Computed values

compound & symmetry & case & method & remark & result & measured \\
\hline
LiBaPrTeO6 & F-43m & - & DFT-PBE & doubtful & average DOS within approximately ±0.2 eV of the Fermi level 0.825 states/eV per atom; spin polarisation of the electronic states near the Fermi level 100 %; largest local spin magnetic moment μ$_{spin}$ 1.930 μB & - \\
NiCoFe & Imm2, #44 & +3% biaxial strain in the (001) plane & DFT (LDA) & - & average DOS within approximately ±0.2 eV of the Fermi level 1.303 states/eV per atom; mean magnitude of the group velocity on the Fermi surface 2.293 10⁵ m/s; spin polarisation of the electronic states near the Fermi level -72.96 %; largest local spin magnetic moment μ$_{spin}$ 2.575 μB & - \\
KMoAsCl2 & P-6m2 & - & DFT-PBE & - & average DOS within approximately ±0.2 eV of the Fermi level 0.190 states/eV per atom; spin polarisation of the electronic states near the Fermi level -15.75 %; largest local spin magnetic moment μ$_{spin}$ 1.240 μB & - \\
ordered PtNiGe$_{0.5}$Si$_{1.5}$ & P4mm, #99 & -1% biaxial strain in the (001) plane & DFT (LDA) & - & average DOS within approximately ±0.2 eV of the Fermi level 0.282 states/eV per atom & - \\
MnCrSeTe & P3m1, #156 & - & PW91 & doubtful: the run may have ended in a false, metastable or unconverged electronic or spin state & average DOS within approximately ±0.2 eV of the Fermi level 1.112 states/eV per atom; mean magnitude of the group velocity on the Fermi surface 1.952 10⁵ m/s & - \\
SnAuInLi & F$\bar{4}$3m, #216 & - & r2SCAN+rVV10 & - & average DOS within approximately ±0.2 eV of the Fermi level 0.427 states/eV per atom & - \\
monoclinic MoNbTaSi6 & P2, no. 3 & - & DFT-PBEsol & - & average DOS within approximately ±0.2 eV of the Fermi level 0.324 states/eV per atom & - \\
NiVSi & F$\bar{4}$3m, #216 & on the lattice of TaNiSi & DFT-r2SCAN & - & average DOS within approximately ±0.2 eV of the Fermi level 1.212 states/eV per atom; mean magnitude of the group velocity on the Fermi surface 1.308 10⁵ m/s; spin polarisation of the electronic states near the Fermi level 99.12 %; largest local spin magnetic moment μ$_{spin}$ 1.087 μB & - \\
PdCoGe & P4/nmm, #129 & - & DFT-r2SCAN & - & average DOS within approximately ±0.2 eV of the Fermi level 0.593 states/eV per atom; spin polarisation of the electronic states near the Fermi level -78.62 %; largest local spin magnetic moment μ$_{spin}$ 1.046 μB & - \\
dhcp copper & - & - & DFT-PBEsol & - & average DOS within approximately ±0.2 eV of the Fermi level 0.315 states/eV per atom; mean magnitude of the group velocity on the Fermi surface 10.15 10⁵ m/s & - \\
CoNi2Cu & C2/m & -1% biaxial strain in the (001) plane & DFT-PBE & - & average DOS within approximately ±0.2 eV of the Fermi level 1.018 states/eV per atom; mean magnitude of the group velocity on the Fermi surface 2.690 10⁵ m/s; spin polarisation of the electronic states near the Fermi level -66.54 %; largest local spin magnetic moment μ$_{spin}$ 1.699 μB & - \\
Ti & Fm-3m & - & DFT (LDA) & - & average DOS within approximately ±0.2 eV of the Fermi level 1.585 states/eV per atom; mean magnitude of the group velocity on the Fermi surface 3.774 10⁵ m/s; Voigt–Reuss–Hill shear modulus 36.09 GPa; modulus of elasticity (Hill average) 98.53 GPa; C11 146.0 GPa; C12 109.9 GPa & Ti (P63/mmc): Young's modulus 115.7 GPa (isotropic); Ti (α (hcp), P63/mmc): shear modulus 42 GPa (polycrystal, 298 K) \\
Au$_3$AgSe$_2$ & R$\bar{3}$m, #166 & - & DFT-PBE & - & average DOS within approximately ±0.2 eV of the Fermi level 0.479 states/eV per atom & - \\
InNiPdMn & F$\bar{4}$3m, #216 & - & revTPSS & - & average DOS within approximately ±0.2 eV of the Fermi level 0.559 states/eV per atom; mean magnitude of the group velocity on the Fermi surface 5.884 10⁵ m/s; spin polarisation of the electronic states near the Fermi level -28.95 %; largest local spin magnetic moment μ$_{spin}$ 3.740 μB & - \\
CuInH$_2$O$_2$ & P$\bar{4}$m2, #115 & at 2 GPa & BLYP & doubtful & average DOS within approximately ±0.2 eV of the Fermi level 0.121 states/eV per atom & - \\
ordered PtSi$_{0.75}$Ge$_{0.25}$ & Pm, #6 & +1.5% biaxial strain in the (001) plane & DFT-r2SCAN & - & average DOS within approximately ±0.2 eV of the Fermi level 0.233 states/eV per atom; E$_{strained}$ − E$_{unstrained}$ 5.465 meV atom⁻¹; average in-plane normal stress (+ tensile, − compressive) 3.728 GPa & - \\
PdTiSi$_2$ & Pmn2$_1$, #31 & +3% uniaxial strain along [100] & DFT-PBE & - & average DOS within approximately ±0.2 eV of the Fermi level 0.457 states/eV per atom; E$_{strained}$ − E$_{unstrained}$ 4.914 meV atom⁻¹; σ (uniaxial, tension positive) 3.547 GPa & - \\
Ni$_3$Sb & Pm$\bar{3}$m, #221 & - & DFT (LDA) & - & average DOS within approximately ±0.2 eV of the Fermi level 0.929 states/eV per atom; mean magnitude of the group velocity on the Fermi surface 2.530 10⁵ m/s & - \\
TiLaSi$_2$ & Pmn2$_1$, #31 & -0.5% biaxial strain in the (001) plane & DFT-PBEsol & - & average DOS within approximately ±0.2 eV of the Fermi level 0.657 states/eV per atom; E$_{strained}$ − E$_{unstrained}$ 0.688 meV atom⁻¹; average in-plane normal stress (+ tensile, − compressive) -1.148 GPa & - \\
ThCr2Si2-type Pd$_2$LaAs$_2$ & - & +4.5% biaxial strain in the (001) plane, other dimensions held & AM05 & - & average DOS within approximately ±0.2 eV of the Fermi level 0.358 states/eV per atom & - \\
Sc4IrPtGa2 & R-3m & +0.8% biaxial strain in the (0001) plane & AM05 & - & average DOS within approximately ±0.2 eV of the Fermi level 0.493 states/eV per atom & - \\
BiVN2F2 & Cmmm & - & DFT-PBEsol & - & average DOS within approximately ±0.2 eV of the Fermi level 0.440 states/eV per atom; spin polarisation of the electronic states near the Fermi level 31.86 %; largest local spin magnetic moment μ$_{spin}$ 0.941 μB & - \\
HfTaSe$_4$ & P2/m, #10 & - & rev-vdW-DF2 & - & average DOS within approximately ±0.2 eV of the Fermi level 0.367 states/eV per atom & - \\
cubic perovskite CoCaO$_3$ & - & at 8 GPa & DFT-PBEsol & - & average DOS within approximately ±0.2 eV of the Fermi level 0.649 states/eV per atom; spin polarisation of the electronic states near the Fermi level -76.94 %; largest local spin magnetic moment μ$_{spin}$ 1.742 μB & - \\
Cd$_2$Al & I4/mmm, #139 & - & AM05 & - & average DOS within approximately ±0.2 eV of the Fermi level 0.347 states/eV per atom; mean magnitude of the group velocity on the Fermi surface 12.47 10⁵ m/s & - \\
WNbSSe3 & P3m1 & on the lattice of WTiSSe3 & PBE+D3(BJ) & - & average DOS within approximately ±0.2 eV of the Fermi level 0.491 states/eV per atom & - \\
ordered Ta$_{0.2}$Nb$_{0.8}$C & R$\bar{3}$m, #166 & - & DFT-PBEsol & - & average DOS within approximately ±0.2 eV of the Fermi level 0.384 states/eV per atom & - \\
MoW$_2$Nb & P2/m, #10 & -1% biaxial strain in the (001) plane & AM05 & - & average DOS within approximately ±0.2 eV of the Fermi level 0.410 states/eV per atom; mean magnitude of the group velocity on the Fermi surface 7.889 10⁵ m/s; E$_{strained}$ − E$_{unstrained}$ 4.640 meV atom⁻¹; average in-plane normal stress (+ tensile, − compressive) -4.770 GPa & - \\
Nb$_2$B & I4/mcm, #140 & - & DFT (LDA) & - & average DOS within approximately ±0.2 eV of the Fermi level 0.569 states/eV per atom & - \\
CrAuTe$_2$ & P$\bar{3}$m1, #164 & - & DFT-PBE & - & average DOS within approximately ±0.2 eV of the Fermi level 0.356 states/eV per atom; mean magnitude of the group velocity on the Fermi surface 5.176 10⁵ m/s; spin polarisation of the electronic states near the Fermi level 28.51 %; largest local spin magnetic moment μ$_{spin}$ 3.218 μB & - \\
L12 Pt$_3$Ti & - & +0.5% biaxial strain in the (110) plane & DFT-PBEsol & doubtful: the k-mesh, or the interpolation on it, may be too coarse & average DOS within approximately ±0.2 eV of the Fermi level 0.368 states/eV per atom & - \\
CoPtSi & F$\bar{4}$3m, #216 & - & WC & - & average DOS within approximately ±0.2 eV of the Fermi level 0.487 states/eV per atom; mean magnitude of the group velocity on the Fermi surface 5.940 10⁵ m/s & - \\